Computed values

Compound  Symmetry  System  Theory  Remark  Result
amorphous In2O3  -  O atom (bonded to 3 In; 2.00 Å from the defect) at interstitial H (charge -1; as a hydroxyl; nearest metals In at 2.6 Å, In at 2.7 Å, In at 2.9 Å, In at 3.2 Å and In at 3.2 Å)  LAK on r2SCAN geometries  such values missed their lab check; a learned potential made the glass; metals trap two of the electrons, and in HSE06 such forms are almost never as stable as charge +1; includes a lasting rearrangement of the glass  quadrupole coupling C_Q of ¹⁷O 3.59 MHz
gaseous TiCl3(Me-amd)  -  name: trichloro(N,N'-dimethylacetamidinato)titanium  G0W0@ωB97X-D3(BJ)//ωB97X-D3(BJ)  not checked against measurements  binding energy of occupied level 13 (counted from the highest, with levels of like energy grouped) 15.5 eV; binding energy of occupied level 14 (counted from the highest, with levels of like energy grouped) 16.5 eV; binding energy of occupied level 15 (counted from the highest, with levels of like energy grouped) 17.1 eV; binding energy of occupied level 16 (counted from the highest, with levels of like energy grouped) 18.2 eV; binding energy of occupied level 17 (counted from the highest, with levels of like energy grouped) 21.9 eV; binding energy of occupied level 18 (counted from the highest, with levels of like energy grouped) 23.8 eV
O vacancy with added N near the amorphous SiO2/amorphous InGaZnO4 interface (model 2)  -  a-SiO2 side of interface 2, d = 0.5 Å  r²SCAN  one site in one model; a metastable level in HSE06; includes a wider rearrangement of the stack; the same calculation in HSE06 missed its lab check  transition level above valence band of amorphous InGaZnO4 (+2/+1) 1.28 eV
reaction Si2Cl6* → 2 SiCl3* on Si-terminated CoSi2(111) precovered with 3.4 (Cp) per nm²  -  surface cell area 1.49 nm²  RPBE//rev-vdW-DF2  the layer rearranges into a higher form than its reference, and a lower one may exist; the search may have missed a lower arrangement of the layer; the barrier may be too low, as DFT didn't follow the whole path; DFT didn't follow the whole path  energy of the transition state relative to the gas-phase reactant 5.42 eV
monoclinic Ga2O3  -  pair made of an aluminum atom occupying a gallium lattice site and a silicon atom occupying a gallium lattice site, +1 charge state, Ga sites with CN = 6 and CN = 4, Cs symmetry  HSE06 at r2SCAN's lattice  -  mean distance from Si to 4 O neighbours (for the defect's Si) 1.651 Å; mean distance from Al to 3 O neighbours (for the defect's Al) 1.881 Å
TiSi2  Cmcm, #63  platinum impurity atoms dissolved, chemical-potential range limited by precipitation of the pure elements or by vacancies forming spontaneously, without other compounds as competing phases  PBEsol on r2SCAN geometries  not checked against measurements  equilibrium activation energy of diffusion as an interstitial, from its most stable site (Ti-rich) 5.79 eV; equilibrium activation energy of diffusion as an interstitial, from its most stable site (Si-rich) 4.78 eV
NiSi2  Fm-3m, #225  molybdenum diffusion via vacancies, at a Ni lattice site with a paired Ni vacancy, rich limits bounded by the pure elements or by spontaneously forming vacancies, no competing compounds included  PBEsol on r2SCAN geometries  the same calculation in r2SCAN missed its lab check; an upper bound; diffusion in real samples may be far faster  activation energy of diffusion with equilibrium vacancies (Ni-rich) 5.24 eV; activation energy of diffusion with equilibrium vacancies (Si-rich) 3.88 eV
hexagonal La2O3  P-3m1, #164  antimony atom occupying a lanthanum lattice site, total magnetic moment 1 μB for q = -1 and 0 μB for q = -2, metastable configuration at q = -1  HSE06  one charge is never the lowest (negative U)  transition level above valence band (-1/-2) 3.20 eV; transition level below conduction band (-1/-2) 2.04 eV
amorphous In-Ga oxide (In:Ga = 2:1)  -  In atom (bonded to 4 O; 3.42 Å from the defect) at an O vacancy holding one H (charge +1; as H on metal; the missing O was bonded to 4 In; nearest metals In at 2.1 Å, In at 2.1 Å, In at 2.4 Å, In at 2.5 Å and Ga at 3.4 Å)  r²SCAN  such values missed their lab check, which had only other elements; a learned potential made the glass  quadrupole coupling C_Q of ¹¹⁵In -155 MHz; field-gradient asymmetry η 0.50
clean TiN(100)  -  ordered monolayer of the sulfonic acid C8H18O3S (R-SO3H → RSO3* + ½ H2, R = octyl), grafting density 3.74 molecules/nm², 1 per simulation cell  optB88-vdW on rev-vdW-DF2 geometries  not checked against measurements; noisy by about 0.05 eV  work function of the uncoated surface 3.20 eV
geminal-silanol-terminated α-quartz SiO2(0001) (9.7 OH nm⁻²)  -  etch step (*O)2SiCl2 + HCl(g) → (*O)SiCl3 + *OH (HCl breaking the Si-O back bond), 1.44 nm² surface cell  RPBE//r2SCAN+rVV10  r2SCAN+rVV10 missed its lab check on barriers  activation barrier (from the adsorbed state) 1.98 eV; transition-state energy (relative to the separated reactants) 2.03 eV; reverse barrier 0.82 eV; overall barrier (largest rise from any state to a later one) 2.03 eV
AlH(CH3)2* → AlH(CH3)* + CH3* on Cl-precovered, Al-terminated Al3Ta(110) (8.6 Cl/nm²)  -  surface cell area 1.4 nm²  optB88-vdW//rev-vdW-DF2  this method puts whole depositions too far uphill; the surface itself rearranges; the layer rearranges into a lower form than its reference; an adsorbed state may be short-lived; the layer has a lower arrangement that the search missed; may include a further rebuilding of the surface  reaction energy (each species adsorbed separately) 0.60 eV
low-density a-InGaZnO4 (ρ = 4.75 g/cm³)  -  In atom (bonded to 5 O; 2.79 Å from the defect) at two interstitial H from a split H2 (charge 0; as one H on metal and a hydroxyl; the metals nearest to either H are In at 1.7 Å, Zn at 2.4 Å, Zn at 2.4 Å, In at 2.8 Å and Zn at 3.4 Å)  r²SCAN  such values missed their lab check, which had only other elements; a learned potential made the glass; the structure isn't a minimum in HSE06  quadrupole coupling C_Q of ¹¹⁵In -240 MHz; field-gradient asymmetry η 0.64
dissociation of adsorbed SiF3I into SiF3* and I* on Si-terminated Mo5Si3(110)  -  -  r2SCAN+rVV10//rev-vdW-DF2  not checked against measurements  reaction energy (each species adsorbed separately) -1.91 eV
4H-SiC  P63mc, #186  pair made of a phosphorus atom occupying a silicon lattice site and fluorine at an interstitial site, 4H polytype, charge +1, spin 1/2, on the quasi-cubic site of Si, about C1 symmetry, nucleus: Si with 4 C at 1.83 to 1.88 Å, 1.83 Å from the atom with the most spin  HSE06  this charge is never the stable one; the isotropic part lacks core polarization  isotropic ²⁹Si hyperfine coupling a 32.6 MHz; axial ²⁹Si hyperfine coupling b (A∥ = a + 2b) 0.70 MHz
HfSiO4  I41/amd  Si on Hf's site next to Si on Hf's site, charge +1, spin 1/2, about C1 symmetry, nucleus: O with 1 Si at 1.70 Å and 1 Hf at 2.35 Å, with the most spin  r2SCAN on HSE06 geometries  in a test radical the isotropic part was over 25% off the all-electron value  isotropic ¹⁷O hyperfine coupling a -87.4 MHz; axial ¹⁷O hyperfine coupling b (A∥ = a + 2b) -118 MHz